According to DFT-r2SCAN, the N$_{\mathrm{C}}$ defect in tetragonal titanium niobium carbide (Ti$_{4}$NbC$_{4}$) [I4/m] (1 in 16) has an electronic DOS in a window of about ±0.4 eV centered on the Fermi energy of 0.361 states/eV per atom. At the BLYP level, the Cd$_{\mathrm{Cu}}$ defect in trigonal Cu-Al compound Cu$_{2}$Al$_{3}$ [P$\bar{3}$m1] (1 in 12) shows an electronic DOS in a window of about ±0.4 eV centered on the Fermi energy of 0.300 states/eV per atom. According to optPBE-vdW, the neutral Rh$_{\mathrm{Al}}$ defect in tetragonal Rh-Al compound Rh$_{3}$Al [P4/mbm] (32-atom cell) has an electronic DOS in a window of about ±0.4 eV centered on the Fermi energy of 0.913 states/eV per atom. At the SG4 level, the Hf$_{\mathrm{Y}}$ defect in cubic Y-Pd-Ga compound Y$_{2}$PdGa [Fm$\bar{3}$m] (1 in 16) shows an electronic DOS in a window of about ±0.4 eV centered on the Fermi energy of 0.667 states/eV per atom. According to DFT-r2SCAN, the neutral V$_{\mathrm{Co}}$ defect (site 2 of 8) in orthorhombic ordered Ta$_{0.5}$Nb$_{0.5}$WCo$_{6}$ [Pmm2] (32-atom cell) has an electronic DOS in a window of about ±0.4 eV centered on the Fermi energy of 0.627 states/eV per atom, a degree of spin polarisation around E$_{F}$ of -19.35 %, a total magnetization of the cell of 10.68 Bohr magnetons and a maximum local spin moment of 1.088 Bohr magnetons. According to r2SCAN+SOC, W substituting for Ti (8-fold site) in Ti5Ge3 [P63/mcm] (1 in 20) has an electronic DOS in a window of about ±0.4 eV centered on the Fermi energy of 0.679 states/eV per atom. According to BEEF-vdW, Ni substituting for Ag (site 2 of 3) in Ag5Cu4 [C2/m] (1 in 20) has an electronic DOS in a window of about ±0.4 eV centered on the Fermi energy of 0.324 states/eV per atom. At the SG4 level, tetragonal Ti-Ta-Mo compound TiTa$_{2}$Mo$_{5}$ [I4/mmm] shows an electronic DOS in a window of about ±0.4 eV centered on the Fermi energy of 0.825 states/eV per atom. According to MS-PBEl, the Bi$_{\mathrm{Cu}}$ defect in cubic copper(II) aluminate [Fd$\bar{3}$m] (1 in 4) has an electronic DOS in a window of about ±0.4 eV centered on the Fermi energy of 0.249 states/eV per atom, a degree of spin polarisation around E$_{F}$ of -91.00 %, a total magnetization of the cell of 2 Bohr magnetons and a maximum local spin moment of 0.634 Bohr magnetons. At the AM05 level, tetragonal B1 N4 Zr5 [I4/m] shows an electronic DOS in a window of about ±0.4 eV centered on the Fermi energy of 0.283 states/eV per atom. According to DFT (LDA), the neutral N$_{\mathrm{i}}$ defect in trigonal Mg-Y-Ir-Pt compound Mg$_{3}$Y$_{3}$IrPt$_{2}$ [P31m] (27-atom cell) has an electronic DOS in a window of about ±0.4 eV centered on the Fermi energy of 0.571 states/eV per atom. At the DFT-PBEsol level, Ni substituting for Co in SrCo2C2 [I4/mmm] (1 in 10) shows an electronic DOS in a window of about ±0.4 eV centered on the Fermi energy of 0.315 states/eV per atom. According to WC, the Ti$_{\mathrm{Ta}}$ defect in AlB2-type tantalum diboride (1 in 8) has an electronic DOS in a window of about ±0.4 eV centered on the Fermi energy of 0.306 states/eV per atom. At the DFT-HSE06 level, the neutral V$_{\mathrm{Ag}}$ defect in tetragonal Sc-Pd-Ag compound ScPd$_{9}$Ag$_{2}$ [P4/mmm] (24-atom cell) shows an electronic DOS in a window of about ±0.4 eV centered on the Fermi energy of 0.610 states/eV per atom. According to r2SCAN+SOC, the Ti$_{\mathrm{Hf}}$ defect (12-fold site) in triclinic Hf-Ni compound Hf$_{3}$Ni$_{7}$ [P$\bar{1}$] (8.33% Ti) has an electronic DOS in a window of about ±0.4 eV centered on the Fermi energy of 0.653 states/eV per atom. At the DFT-r2SCAN level, the neutral V$_{\mathrm{Cu}}$ defect (site 3 of 4) in orthorhombic Pt-Ni-Cu compound Pt$_{2}$NiCu$_{5}$ [Pmmm] (32-atom cell) shows an electronic DOS in a window of about ±0.4 eV centered on the Fermi energy of 0.843 states/eV per atom. At the HSEsol level, Ir3Ni [Pmmm] shows an electronic DOS in a window of about ±0.4 eV centered on the Fermi energy of 0.807 states/eV per atom. According to DFT (LDA), monoclinic tantalum palladium selenide (Ta$_{2}$PdSe$_{6}$) [C2/m] has an electronic DOS in a window of about ±0.4 eV centered on the Fermi energy of 0.205 states/eV per atom. At the DFT-PBEsol level, orthorhombic Ag1 Cu1 In1 Ni2 Sn1 [Amm2] shows an electronic DOS in a window of about ±0.4 eV centered on the Fermi energy of 0.482 states/eV per atom and a Ni$_{2}$CuAgIn$_{2}$–Ni$_{2}$CuAgSn$_{2}$ mixing energy (Amm2 endmembers as reference) of -19.49 meV atom⁻¹. At the HISS level, hexagonal Mo-Ir-Rh compound Mo$_{2}$Ir$_{3}$Rh$_{3}$ [P$\bar{6}$m2] shows an electronic DOS in a window of about ±0.4 eV centered on the Fermi energy of 0.540 states/eV per atom. At the DFT-HSE06 level, BaPd4B [Pnma] shows an electronic DOS in a window of about ±0.4 eV centered on the Fermi energy of 0.230 states/eV per atom. According to DFT-PBEsol, a neutral C vacancy (next to 6 Nb) in Nb2WAlC2 [P63mc] (48-atom cell) has an electronic DOS in a window of about ±0.4 eV centered on the Fermi energy of 0.405 states/eV per atom. At the DFT (LDA) level, the neutral Ni$_{\mathrm{i}}$ defect in trigonal potassium palladium nickel hydride (K$_{2}$PdNiH$_{6}$) [P$\bar{3}$m1] (30-atom cell) shows an electronic DOS in a window of about ±0.4 eV centered on the Fermi energy of 0.130 states/eV per atom. According to DFT (LDA), the neutral v$_{\mathrm{C}}$ defect (site 2 of 2) in triclinic vanadium gallium carbide (V$_{8}$GaC$_{4}$) [P$\bar{1}$] (26-atom cell) has an electronic DOS in a window of about ±0.4 eV centered on the Fermi energy of 0.825 states/eV per atom.